We ran DFT (LDA) on WReS4 [P-6m2] and found that its N(E) within ~0.2 eV of E_F is 0.625 states/eV per atom and its maximum local spin moment is 0.000 μB.
We ran DFT (PBE) on Ni2InSb [Immm] and found that its formation energy per atom is 0.05 eV per atom.
When Ge3Si7 [Cm] (-1.2% [100] uniaxial strain) is calculated with HSE06@PBE, the theoretical E_g^dir is 1.360 eV.
When ZrSi2N4 [I-42d] is calculated with DFT (PBEsol) (remark: doubtful: it includes the strain energy of another functional's geometry), the formation energy per atom is -1.22 eV per atom.
Measurements on GaN (P63mc) find a refractive index of 2.6 (at 400 nm). Measurements on GaN (wurtzite, P63mc) find an electronic permittivity of 5.35 (high-frequency). We ran DFT (LDA) on GaN [P6_3/mmc] and found that its average high-frequency dielectric constant is 8.467 and its long-wavelength index of refraction (isotropic average) is 2.910.
We ran PET-OMAD-S (machine-learned potential) on AgGeAs [P42/mmc] and found that its mean atomic volume is 22.0 Å^3/atom.
We ran DFT (r2SCAN) on La2Lu2N3F3 [Pm] (-1% (001) biaxial strain) and found that its m_h* (harmonic average over directions) is 1.122 m₀, its energy relative to the unstrained structure is 1.955 meV per atom and its average in-plane stress (tensile positive) is -1.746 GPa.
We ran DFT (PBEsol) on NiAs-type CuSn and found that its total density of states (TDOS) at E_F is 0.328 states/eV per atom and its average Fermi velocity is 11.40 10⁵ m/s.